{"formula": "amorphous indium gallium zinc oxide (In:Ga:Zn = 1:3:6 in atomic ratio) with interstitial hydrogen", "case": "154-atom sample no. 3", "xc": "DD-PBE0 + transition-state theory with r²SCAN prefactors", "remark": "a learned potential made the glass; the activation energy is too high, to judge by measurements", "log10 D (cm²/s) at 400 °C, EF at the CBM, with trapping in charge state -1": -10.8}
{"formula": "gaseous AlHMeCl", "case": "name: chlorohydrido(methyl)aluminium", "xc": "ωB97M-V//ωB97X-D3(BJ)", "vertical ionization energy [eV]": 10.61, "AIE [eV]": 9.85}
{"formula": "amorphous TiO₂ film surface with an areal OH density of 4.1/nm²", "case": "reaction O-H* + HfCl4 → O-HfCl3* + HCl at a full inhibitor layer of butylphosphonic acid (bound by BuPO3H2 + OH* → PC4H10O3* + H2O; 3.4 per nm²), less one molecule per cell,, 1.46 nm² cell", "xc": "optB88-vdW//r²SCAN+rVV10", "remark": "not checked against measurements; from a constrained structure, not a true saddle; one patch of a glass that a learned potential made; the products lie above the transition state; the reference layer relaxed to a lower form", "transition-state energy relative to the separated reactants [eV]": 0.46, "increase in TS energy caused by the inhibitor, relative to the uninhibited surface, each at its best site [eV]": 1.85}
{"formula": "amorphous HfO₂ film surface with an areal OH density of 6.7/nm²", "case": "reaction O-H* + Hf(MeCp)2Me2 → O-Hf(MeCp)2Me* + CH4 (Hf(MeCp)2Me2 = dimethylbis(methylcyclopentadienyl)hafnium) at a full inhibitor layer of acetic acid (bound by AcOH + OH* → C2H3O2* + H2O; 6.7 per nm²), less one molecule per cell,, 1.19 nm² cell, gas at 10 Pa", "xc": "transition-state theory on HSE06-D3(BJ)//r²SCAN+rVV10", "remark": "not checked against measurements; a surface atom is drawn up, over an unknown barrier; one patch of a glass that a learned potential made; with estimated vibrations", "kB T² d ln k_des/dT for the gaseous product at 250 °C [eV]": 0.01, "log10 k_des (k_des in s⁻¹) for the gaseous product at 250 °C": 12.8}
{"formula": "amorphous MoO3 with 4.1 OH per nm² (a model of molybdenum's native oxide)", "case": "reaction [C6H6N]* + MoCl5 → Cl* + [C6H6N]MoCl4 at a full inhibitor layer of aniline (bound by aniline + OH* → C6H6N* + H2O; 2.7 per nm²), less one molecule per cell,, 1.46 nm² cell", "xc": "r²SCAN+rVV10", "remark": "not checked against measurements; one patch of a glass that a learned potential made", "reaction energy to the fully separated products, referenced to the separated reactants [eV]": -0.04}
{"formula": "layered hexagonal (held flat) AlN with compensating vacancies on 4.17% of the cation sites and compensating vacancies on 4.17% of the N sites", "case": "stress-free, Al46N46 cell", "xc": "HSE06 on r²SCAN+rVV10 geometries", "remark": "not checked against measurements", "ΔE vs. wurtzite (B4) [meV per formula unit]": 138.6}
{"formula": "gaseous InHEt2⁻", "case": "doublet, anion of: diethylhydridoindium", "xc": "ωB97X-D3(BJ)", "vibrational zero-point energy [eV]": 3.606}
{"formula": "TiN(100) (clean surface)", "case": "full inhibitor layer of 1,3-dimethylimidazol-2-ylidene (bound by IMe → C5H7N2* + ½ H2), 1.78 nm² cell, 3.4 molecules per nm²", "xc": "optB88-vdW//r²SCAN+rVV10", "remark": "r2SCAN+rVV10 missed its lab check on layers' densities and losses", "average reaction energy per molecule [eV]": -1.53, "energy change on re-adsorption of the most loosely bound inhibitor molecule [eV]": -1.43}
{"formula": "dititanium nitride", "sg": "P4₂/mnm", "case": "interstitial O, most stable site, O next to 6 Ti and 2 N", "xc": "r2SCAN meta-GGA", "minimum O-Ti distance [Å]": 1.98, "minimum O-N distance [Å]": 2.54, "distance from O to the nearest ideal Ti lattice site [Å]": 1.78}
{"formula": "H-adatom-decorated Re_Mo in isolated 1L 2H-MoTe₂", "xc": "dielectric-dependent range-separated hybrid r²SCAN", "highest stable charge state [e]": 2, "lowest thermodynamically stable charge state [e]": -1}
{"formula": "the aqueous half-reaction [Cu(C3H4N2)(H2O)5]²⁺ + e⁻ ⇌ [Cu(C3H4N2)(H2O)3]⁺ + 2 H2O", "case": "ligand, in any protonation state: pyrazole", "xc": "LC-ωPBE-D3(BJ)/SMD//B3LYP-D4 with no outer waters and a literature proton hydration energy", "remark": "the same calculation in ωB97M-V/SMD missed its lab check; the method's mean absolute error on like measurements is 0.44 V", "standard electrode potential vs SHE [V]": 0.82}
{"formula": "tantalum disilicide", "sg": "P6₂22", "case": "Ge diffusing by the vacancy mechanism, on Si's site, paired with a vacancy of Si", "xc": "optB86b-vdW on r²SCAN geometries", "remark": "not checked against measurements; activation energies built on it missed their lab check", "activation energy for migration within the (001) plane [eV]": 0.85, "upper bound on the 3D migration barrier [eV]": 0.86, "highest saddle-point energy for solute jumps, relative to the most stable solute–vacancy pair [eV]": 0.44}
{"formula": "alpha-quartz silicon(IV) oxide", "case": "substitutional P on the O site, charge +1, spin 1, about C1 symmetry, nucleus: P with 2 Si at 2.21 to 2.23 Å, part of the defect and with the most spin", "xc": "HSE06 hybrid DFT", "remark": "the ground state is unsure; the isotropic part lacks core polarization", "isotropic ³¹P hyperfine coupling constant [MHz]": 463, "anisotropic part of the ³¹P hyperfine tensor, (A∥ − a_iso)/2 [MHz]": -147}
{"formula": "Si(100)(2×1) with 0.5 ML NH₂ and 0.5 ML H paired on each dimer, with NH₂ confined to one side of the row", "case": "Hf atom (bonded to 4 Cl, and to 2 N of the surface) of intact adsorbed HfCl4, coverage 0.85 per nm²", "xc": "r²SCAN ΔSCF on r²SCAN+rVV10 geometries", "remark": "not checked against measurements; less sure for a transition metal in a compound", "initial-state term of ΔEB(Hf 4f7/2) relative to Hf attached to 4 Cl in HfCl₄ gas [eV]": -1.57}
{"formula": "Ta(NH₂)Cl₃* + H* → Ta(NH₂)Cl₂* + HCl* on the N-terminated ε-TaN(10-11) surface", "xc": "rev-vdW-DF2", "remark": "this method missed its lab check; the saddle is mainly another motion than the bond's breaking; a reactant or product has no intact minimum", "transition-state energy relative to the separately adsorbed reactants [eV]": 3.06}
{"formula": "tetragonal (P42/nmc) Hf₀.₅Zr₀.₅O₂:Ba with Ba at a cation-site fraction of 3.12% and compensating V_O at an O-site fraction of 1.56%", "case": "clamped to the polar phase's (001) plane at +3% biaxial strain, in its own lowest orientation, one quasi-random Zr16Hf15BaO63 cell", "xc": "DFT-LDA", "remark": "not checked against measurements; the tetragonal cell is distorted, and is tetragonal only on average", "min(apc, bpc, cpc) [Å]": 5.006, "pseudocubic lattice parameter bpc, with apc ≤ bpc ≤ cpc [Å]": 5.149, "longest cell edge in the pseudocubic setting [Å]": 5.374}
{"formula": "the reaction CH3CC* → CH2CC* + H* on Mo/N-terminated β-Mo2N(001)", "xc": "RPBE//rev-vdW-DF2", "remark": "not checked against measurements; the program warned about an electronic state", "reaction energy with each species adsorbed separately [eV]": -0.19}
{"formula": "Cu₂O(100) slab with 5.6 bridge-bonded OH per nm² (native Cu oxide model)", "case": "reaction Ru(EtCp)(dmpd) → C14H19Ru* + H* (by C-H scission; Ru(EtCp)(dmpd) = (2,4-dimethylpentadienyl)(ethylcyclopentadienyl)ruthenium), 1.43 nm² cell, gas at 10 Pa", "xc": "transition-state theory on rev-vdW-DF2//r²SCAN+rVV10", "remark": "this method missed its lab check on sticking probabilities; crowded by its periodic images; with estimated vibrations", "log10 of the rate constant from the adsorbed state in s⁻¹ at 250 °C": -1.7}
{"formula": "α-Si3N4", "sg": "P31c", "case": "As on Si's site, on the 6c site with 4 N neighbours at a mean 1.74 Å", "xc": "HSE06 hybrid DFT", "remark": "the host's gap may be too narrow; this method missed its lab check", "E(-/+) - E_VBM [eV]": 3.44, "E_CBM - E(-/+) [eV]": 2.69, "E(3-/-) - E_VBM [eV]": 5.14, "E_CBM - E(3-/-) [eV]": 0.99}
{"formula": "dissociation step *CHCHCH → *C₂H₂ + *CH on the (110) facet of IrAl terminated by both Al and Ir", "xc": "r²SCAN+rVV10//rev-vdW-DF2", "remark": "the same calculation in rev-vdW-DF2 missed its lab check; a much lower path may exist", "Ea from the adsorbed reactant [eV]": 1.31}
{"formula": "amorphous InGaZnO₄ film surface with an areal OH density of 6.9/nm²", "case": "reaction O-H* + Hf(NMe2)4 → O-Hf(NMe2)3* + HNMe2 (Hf(NMe2)4 = tetrakis(dimethylamido)hafnium) at a full inhibitor layer of butanethiol (bound by BuSH + OH* → C4H9S* + H2O; 5.2 per nm²), less one molecule per cell,, 1.16 nm² cell, gas at 10 Pa", "xc": "transition-state theory on HSE06-D3(BJ)//r²SCAN+rVV10", "remark": "not checked against measurements; a surface atom is drawn up, over an unknown barrier; an unconfirmed saddle; one patch of a glass that a learned potential made; the slab has a lower form; with estimated vibrations", "log10 of the net turnover frequency in s⁻¹ at 150 °C, neglecting competing reactions": -17.4, "log10 of the net turnover frequency in s⁻¹ at 250 °C, neglecting competing reactions": -15.1, "log10 of the net turnover frequency in s⁻¹ at 350 °C, neglecting competing reactions": -13.5}
{"formula": "reaction IrO₂F(g) + e⁻ → IrO₂⁺(g) + F(g) + 2e⁻", "xc": "B2GP-PLYP-D3(BJ)//ωB97X-D3(BJ)", "remark": "not checked against measurements", "0 K thermochemical threshold energy [eV]": 14.34}
{"formula": "4H-carborundum", "sg": "P6₃mc", "case": "defect pair of substitutional P on the Si site and a C self-interstitial, 4H polytype, charge +1, Cs symmetry, local vibrational mode: the highest of 4, mainly a stretch of C-C", "xc": "PBEsol at r²SCAN's lattice", "remark": "the ground state's spin is unsure", "harmonic wavenumber ν̃ [cm-1]": 1472}
{"formula": "molybdenum", "sg": "Im-3m", "case": "interstitial S", "xc": "RPBE", "remark": "not checked against measurements; may not be converged with the cell's size", "formation energy relative to the most stable S site [eV]": 2.40}
{"formula": "gas-phase reaction Y(NEtMe)3 + NH3 → Y(NH2)(NEtMe)2 + HNEtMe", "xc": "PBE0-D3(BJ)", "remark": "not checked against measurements; the saddle lies below the separated products; the reactants first form a complex; the barrier from the reactants' complex may be much higher", "apparent enthalpy barrier of the single step at 298 K, relative to infinitely separated reactants [kJ mol⁻¹]": -66.5, "activation entropy at 298 K and 1 bar for a single step, relative to separated reactants [J/(mol K)]": -146}
{"formula": "wurtzite AlN containing 16.7 at.% yttrium relative to total cations", "case": "(0001) film at -2% biaxial strain, one quasi-random Al40Y8N48 cell", "xc": "r²SCAN+rVV10", "ECN of Al": 4.0, "average first-shell bond length of Al [Å]": 1.891, "ECN of Y": 4.0, "average first-shell bond length of Y [Å]": 2.188, "ECN of N": 3.7, "average first-shell bond length of N [Å]": 1.907}
{"formula": "gas-phase dissociative electron attachment e⁻ + Ni(acac) → Ni⁻ + acac", "case": "acac: acetylacetonato", "xc": "ωB97M-V//ωB97X-D3(BJ)", "remark": "not checked against measurements", "0 K thermochemical threshold energy [eV]": 2.98}
{"formula": "an isolated pair of neutral Ca and Cd atoms", "case": "lowest electronic state found, head-on collision, by centre-of-mass energy", "xc": "scalar-relativistic MP2", "remark": "not checked against measurements", "distance of closest approach r0 at E = 1 eV [Å]": 2.573, "distance of closest approach r0 at E = 3 eV [Å]": 2.212, "distance of closest approach r0 at E = 10 eV [Å]": 1.767, "distance of closest approach r0 at E = 30 eV [Å]": 1.413, "distance of closest approach r0 at E = 100 eV [Å]": 1.085, "distance of closest approach r0 at E = 300 eV [Å]": 0.826}
{"formula": "the bcc W(110) / L10 TiAl(101) junction", "case": "listed from the bottom up, matched at 12:6 surface cells, strained by up to 2.4%, close-packed rows parallel", "xc": "r²SCAN + Landauer transport", "remark": "this method missed its lab check on sharp joins of pure metals; an idealized interface; may not be converged; its magnetic state is unsure", "RA of the spin-up channel alone [fΩ m²]": 5.38, "spin-resolved specific resistance (spin down) [fΩ m²]": 5.85}
{"formula": "reaction [RuCl2(CO)3]2(g) + 5 SiH4(g) → Ru2Si3(s) + 2 SiCl2(g) + 6 CO(g) + 10 H2(g)", "xc": "optB88-vdW//rev-vdW-DF2", "remark": "this method missed its lab check, putting depositions too far uphill", "reaction energy from total electronic energies [eV]": 2.92, "reaction Gibbs energy at 200 °C with all gaseous species at partial pressures of 1 bar [eV]": -5.34, "reaction Gibbs energy at 300 °C with all gaseous species at partial pressures of 1 bar [eV]": -6.89, "reaction Gibbs energy at 400 °C with all gaseous species at partial pressures of 1 bar [eV]": -8.44}
{"formula": "(111)-oriented SrF₂ surface", "case": "reaction Sr(Me2amd)* + F* + H(Me2amd)(g) → Sr(Me2amd)2* + HF(g) (Me2amd = N,N'-dimethylacetamidinate) at a top Sr atom (originally bonded to 7 F), 1.29 nm² cell", "xc": "RPBE//r²SCAN+rVV10", "remark": "not checked against measurements", "ligand-uptake reaction energy [eV]": 2.12}
{"formula": "alpha-Al2O3", "sg": "R-3c", "case": "C on Al's site next to Ga on Al's site, charge +1, C1 symmetry, local vibrational mode: the 3rd highest of 3, mostly of atoms other than the defect's C", "xc": "r2SCAN meta-GGA", "proportion of the vibrational mode's kinetic energy carried by an O neighbour 1.30 Å away from the C of the defect (greater share of 2 such neighbours)": 0.33, "KE(O)/KE(mode) for O at 1.30 Å from defect C (lower ratio of 2 such atoms)": 0.33, "normalized kinetic energy distribution (KED) weight in the mode for a neighboring O atom 1.29 Å away from the defect's C": 0.33}